MnPtNi4 in Cmmm by DFT-HSE06 -> formation energy -0.34 eV per atom
TaAu in Cmme, No. 67 by PET-MAD-S 1.6 (machine-learned potential) (remark: doubtful: it relaxed to a cell whose proportions differ from the given one's by over 8%) -> formation energy -0.12 eV per atom
CaMgAu2 in P4/mmm, No. 123 by r2SCAN+SOC -> formation energy -0.71 eV per atom
Rb2MgCl2Br2 in I4/mmm, No. 139 by DFT-HSE06 -> formation energy -1.97 eV per atom